Simulation summary

Q: What does rev-vdW-DF2 give for the reaction CHCHCHCHCHCH* → CHCHCHCCHCH* + H* on Rh(100) (remark: this method missed its lab check)?
A: The reaction barrier measured from the adsorbed reactant is 0.55 eV.

Q: What does LAK on r²SCAN geometries give for an O atom (bonded to 1 Ga and 3 Zn at 1.87 to 2.14 Å) in amorphous In-Ga-Zn oxide (In:Ga:Zn = 1:1:2) (defect-free, quenched sample 7) (remark: such values missed their lab check; a learned potential made the glass)?
A: The NQCC C_Q for ¹⁷O is -2.12 MHz.

Task: estimate the r²SCAN ΔSCF on HSE06 geometries result for an O atom (bonded to 3 Al at 1.76 to 1.99 Å; 2.4 Å from the defect's centre; 5.1 Å into the amorphous Al2O3 from the interface) at an O vacancy (charge 0; 6.7 Å into the amorphous Al2O3 from the interface) in a stack of Si(001)–Al₂O₃ interface (remark: atoms' shifts narrowly missed their lab check; one small model of the interface; includes a wider rearrangement of the stack).
Answer: EB(O 1s, with defect) − EB(O 1s, same atom without defect) 0.06 eV

Task: estimate the LC-ωPBE-D3(BJ)/SMD//B3LYP-D4 result for Ge-H bond oxidation by H₂O₂ with F⁻ ions in aqueous solution, GeH(SiH₃)₂-H cluster model of SiGe (3 extra explicit H2O, preassociated etchant at 1 mol/L, concerted oxidation) (remark: this method missed its lab check; B3LYP-D4 and ωB97M-V disagree, so the saddle may be misplaced; ωB97M-V's barriers for Ge and SiGe are far above those from measured etch rates).
Answer: activation free energy at 25 °C (largest rise from the reactants or any earlier minimum) 187.4 kJ mol⁻¹ and common logarithm of the transition-state theory (TST) rate per bond per second with 1 molar pre-associated etchant at 25 °C -20.0

Task: estimate the HSE06 (partly with r²SCAN force constants) + T-matrix and Boltzmann transport result for a Rh-for-Si substitution (Rh(Si)) in β-N₄Si₃ (#176) (+1 charge state, 1 × 10²⁰ defects per cm³, excluding phonon scattering by free carriers) (remark: the same calculation in r2SCAN missed its lab check on dopants that give free carriers; the defect's scattering is probably a little low; this method makes the pure crystal's conductivity far too high).
Answer: mean phonon-defect scattering rate τ⁻¹ at a frequency of 2 THz 4.9 ns⁻¹, mean phonon-defect scattering rate τ⁻¹ at a frequency of 3 THz 220 ns⁻¹, mean phonon-defect scattering rate τ⁻¹ at a frequency of 4 THz 280 ns⁻¹, mean phonon-defect scattering rate τ⁻¹ at a frequency of 6 THz 160 ns⁻¹, mean phonon-defect scattering rate τ⁻¹ at a frequency of 8 THz 160 ns⁻¹ and mean phonon-defect scattering rate τ⁻¹ at a frequency of 12 THz 140 ns⁻¹

Task: estimate the G0W0@r²SCAN + r²SCAN relaxation energies result for an Ir-for-Y substitution (Ir(Y)) in rhombohedral FOY (remark: spin-orbit coupling matters here, and is left out; less sure for a partly filled d or f shell; the host's gap may be too narrow; not converged with the cell's size; not checked against measurements).
Answer: double acceptor level (-/2-) above Ev 4.33 eV

Task: estimate the LAK on r²SCAN geometries result for an In atom (bonded to 5 O; 3.36 Å from the defect) at an O vacancy holding one H (charge -1; as H on metal; the missing O was bonded to 1 In and 2 Zn; nearest metals Zn at 1.8 Å, In at 2.4 Å, Zn at 2.4 Å, In at 3.4 Å and Zn at 3.7 Å) in amorphous indium zinc oxide with an atomic In:Zn ratio of 1:1 (remark: such values missed their lab check, which had only other elements; a learned potential made the glass; it may ionize in a larger cell; metals trap two of the electrons, and in HSE06 such forms are almost never as stable as charge +1).
Answer: indium-115 quadrupolar coupling C_Q 114 MHz

Q: What does optB88-vdW//rev-vdW-DF2 give for the reaction Mo(CH2CHCH2)Cp(CO)2* → Mo(cyclo[CCHCHCHCH])(CH2CHCH2)(CO)2* + H* on Mo(321) precovered with 10.8 O per nm² (1.67 nm² cell) (remark: the same calculation in rev-vdW-DF2 missed its lab check on clean surfaces' barriers; an adsorbed state may be short-lived; it may split as it lands; the barrier may be far too high, as the path may not begin at the reactant's lowest pose)?
A: The reaction barrier measured from the adsorbed reactant is 1.11 eV.

Q: What does r²SCAN+rVV10//rev-vdW-DF2 give for the elementary step cyclo[CH(O)CHCH₂CH₂CHCH]* → cyclo[CH(O)CHCHCH₂CHCH]* + H* on the Ir(100) surface (remark: not checked against measurements)?
A: The reaction energy at infinite separation of the adsorbed species is -0.68 eV.

Q: What does HSE06 hybrid DFT give for a pair made of a Ge-for-Al substitution and a Ti-for-Al substitution (Ge(Al)–Ti(Al)) in 2H-AlN (charge -1, spin 1/2, about Cs symmetry, nucleus: N with 3 Al at 1.80 to 2.00 Å and 1 Ti at 1.88 Å, 1.88 Å from the atom with the most spin)?
A: The isotropic ¹⁴N hfcc is -4.06 MHz, the ¹⁴N anisotropic hyperfine constant b (A∥ = a + 2b) is -0.41 MHz, the CQ(¹⁴N) is 1.06 MHz, the asymmetry of the EFG tensor is 0.35, the N↑ − N↓ in the atom's Voronoi cell is -0.010 electrons and the s-orbital spin population in the atom's PAW sphere is -0.002 electrons.

Task: estimate the r²SCAN with semicore states result for an O atom (bonded to 3 Ga at 1.85 to 1.89 Å) in amorphous indium gallium oxide with an atomic In:Ga ratio of 1:1 (quenched structure 8, no defects) (remark: such values missed their lab check; a learned potential made the glass).
Answer: NQCC C_Q for ¹⁷O 4.51 MHz

Q: What does HISS give for Si on C's site near the interface of nitrided SiO2 on the polar faces of 4H-SiC (0.7 Å into the 4H-SiC from interface 1, the Si face, (0001), of 4H-SiC against nitrided SiO2, at a site bonded to 4 Si, Fermi level at the VBM of 4H-SiC, against Si and graphite) (remark: one site in one model; includes a wider rearrangement of the stack; not checked against measurements)?
A: The defect formation energy in charge state +2 is 1.43 eV, the defect formation energy in charge state +1 is 1.65 eV and the defect formation energy in charge state 0 is 3.44 eV.

Q: What does r²SCAN+rVV10 give for Pt(MeCp)Me3 adsorbed on bare wurtzite ZnO(10-10) (molecularly adsorbed at 0.75 per nm²) (remark: partly dissociated, with a bond stretched by over 18%)?
A: The Bader net charge on the adsorbed molecule or its fragments is 0.07 e and the vacuum-level change caused by the adsorbate is -0.56 eV.

Task: estimate the r2SCAN meta-GGA result for a pair made of a B-for-Ga substitution and an In-for-Ga substitution (B(Ga)–In(Ga)) in wurtzite GaN (charge state +1, C1 symmetry).
Answer: average distance between the defect B atom and 3 neighboring N atoms 1.523 Å and net integrated spin magnetization 1 μB

Q: What does binary-encounter-Bethe (BEB) theory on G0W0 levels//ωB97X-D3(BJ) give for gaseous GeF(NH2)3 (name: triaminofluorogermane) (remark: this method missed its lab check)?
A: The maximum total electron-impact ionization cross section is 12.3 Å².

Task: estimate the PBEsol (partly with r²SCAN force constants) + T-matrix and Boltzmann transport result for interstitial Ni in bixbyite In2O3 (Ia-3) (charge +2, 2 unpaired electrons, no free-carrier scattering, 1e20 defects/cm³) (remark: the same calculation in r2SCAN missed its lab check on dopants that give free carriers; the defect's scattering is probably a little low; leaves out scattering by the defect's spin or reorientation).
Answer: mean phonon-defect scattering rate τ⁻¹ at a frequency of 0.5 THz 0.056 ns⁻¹, mean phonon-defect scattering rate τ⁻¹ at a frequency of 1 THz 1.0 ns⁻¹, mean phonon-defect scattering rate τ⁻¹ at a frequency of 1.5 THz 6.6 ns⁻¹, mean phonon-defect scattering rate τ⁻¹ at a frequency of 2 THz 32 ns⁻¹, mean phonon-defect scattering rate τ⁻¹ at a frequency of 3 THz 110 ns⁻¹ and mean phonon-defect scattering rate τ⁻¹ at a frequency of 4 THz 100 ns⁻¹

Q: What does HSE06 hybrid DFT give for a pair made of substitutional S and the F interstitial (S(Si)–Fᵢ) in diamond cubic Si (charge 0, spin 1/2, about Cs symmetry, nucleus: S with 3 Si at 2.31 Å and 1 F at 2.47 Å, part of the defect, 2.31 Å from the atom with the most spin) (remark: probably depends on the cell's size; sensitive to the k-mesh; the isotropic part lacks core polarization)?
A: The sulfur-33 hyperfine interaction principal value closest to zero is 100 MHz, the ³³S A-tensor eigenvalue with the middle absolute value is 101 MHz and the largest-magnitude principal value of the ³³S hyperfine tensor is 111 MHz.

Task: estimate the LAK on r²SCAN geometries result for an O atom (bonded to 2 In, 1 Ga and 1 Zn; 2.72 Å from the defect) at an O vacancy holding one H (charge -1; as H on metal; the missing O was bonded to 2 In and 2 Zn; nearest metals In at 2.2 Å, In at 2.3 Å, Zn at 2.4 Å, Ga at 2.9 Å and Zn at 3.0 Å) in amorphous In-Ga-Zn oxide (In:Ga:Zn = 2:1:3) (remark: such values missed their lab check; a learned potential made the glass; it may ionize in a larger cell; metals trap two of the electrons, and in HSE06 such forms are almost never as stable as charge +1).
Answer: NQCC C_Q for ¹⁷O -2.69 MHz

Task: estimate the r²SCAN with half a core hole result for an O atom (of a hydroxyl; neighbours In at 2.13 Å (which has 6 O), In at 2.17 Å (6 O); H at 0.980 Å; 0.98 Å from the defect) at interstitial H (charge +1; as a hydroxyl; nearest metals Ga at 2.4 Å, In at 2.5 Å, Ga at 2.6 Å, In at 2.7 Å and Ga at 2.8 Å) in amorphous In-Ga oxide (In:Ga = 1:2) (1 eV broadening, energy scale calibrated to ZnO's measured peak) (remark: such values missed their lab check; a learned potential made the glass).
Answer: oxygen K-edge XAS onset (0.25 Mb cross-section threshold) 532.96 eV, O K-edge XAS centroid (528–548 eV) 539.78 eV and O K-edge XAS peak position (only peak) 539.5 eV

Q: What does DFT (PBEsol) give for rock-salt (B1) MgO in which 2 Mg are replaced by Ge and 2 Mg are removed, per 16 formula units (lowest-energy arrangement among those sampled, no residual stress, space group P4mm, pseudocubic axes a ≤ b ≤ c, single domain, 0 K, constant-strain conditions) (remark: the same calculation in r2SCAN+rVV10 missed its lab check; functionals disagree over twofold along one direction; functionals disagree on whether it's polar; r2SCAN+rVV10 misses the rise in permittivity seen in real (Be,Mg)O films)?
A: The average static permittivity ⟨εs⟩ is 13.9, the total (electronic + ionic) dielectric constant along a is 22.8, the static dielectric constant along b is 9.51 and the static dielectric constant along c is 9.51.

Q: What does r²SCAN+rVV10 give for the reaction O-H* + Ti(OiPr)4 → O-Ti(OiPr)3* + iPrOH (first ligand exchange) on hydroxylated monoclinic HfO₂(-111) with 2.3 terminal OH, 2.3 bridging OH and 2.3 H₂O per nm² (lateral cell area of 1.31 nm²) (remark: not checked against measurements; includes a rearrangement after desorption)?
A: The energy required to desorb the gaseous product is -0.01 eV.

Task: estimate the HSE06 hybrid DFT result for an O vacancy with one H 2.3 Å away (charge 0; as H on metal; the missing O was bonded to 2 In and 1 Ga; the metals nearest to the vacant site are Ga at 1.7 Å, In at 1.8 Å, In at 2.5 Å, Ga at 2.9 Å and Zn at 3.1 Å) in In-Ga-Zn oxide (amorphous, 2:3:1 metal atomic ratio) (remark: not checked against measurements; a learned potential made the glass).
Answer: excess energy over the mean of the next higher and next lower charge states (positive means never the ground state) 0.94 eV

Q: What does r²SCAN+rVV10 give for H₂ on clean Ni(111) (molecularly adsorbed at 1.20 per nm²) (remark: partly dissociated, with a bond stretched by over 18%; at best metastable, as a reacted form is lower in r2SCAN+rVV10)?
A: The Bader net charge on the adsorbed molecule or its fragments is -0.04 e, the adsorption-induced work function change is -0.27 eV and the size of the Hirshfeld-partitioned spin moment on the adsorbed species is 0.00 μB.

Task: estimate the PBEsol on r²SCAN geometries result for an additional sodium atom in the amorphous HfO₂ matrix (midgap Fermi level) (remark: not checked against measurements; a learned potential made the glass).
Answer: lowest-energy charge state 1 e